Calculated properties

HSE06 predicts that BaCN2 [R-3m] has a calculated electronic band gap of 2.73 eV.
r²SCAN predicts that Hg3Ga2S6 [P2_1, #4] has a calculated electronic band gap of 1.44 eV.
HSE06 predicts that MgBeAl2Si2N6 [Pc] has a calculated electronic band gap of 6.09 eV.
r²SCAN predicts that KBa2NbO4(O2) [C2/c] has a calculated electronic band gap of 2.74 eV.
DD-r²SCANH with spin-orbit coupling gives CsIn4As3Se2 [P-4m2, #115] a calculated electronic band gap of 1.10 eV.
r²SCAN gives Ba3Sc2Cu6Cd2O5 [Pmm2, #25] a calculated electronic band gap of 0.00 eV.
HSE06 gives Cd2PdO4 [P4_122, #91] a calculated electronic band gap of 2.48 eV.
r²SCAN predicts that VIr2Pt6 [P-31m, #162] has a calculated electronic band gap of 0.00 eV.
HSE06 predicts that NaBaZrSbO6 [P4/nmm, #129] has a calculated electronic band gap of 5.20 eV.
HSE06 predicts that CuInTiS4 [Imma, #74] has a calculated electronic band gap of 0.58 eV.
HSE06 gives Y2Hf3N6 [C2/m, #12] a calculated electronic band gap of 1.48 eV.
HSE06 predicts that Mg3CdBeTe5 [P2_1, #4] has a calculated electronic band gap of 3.06 eV.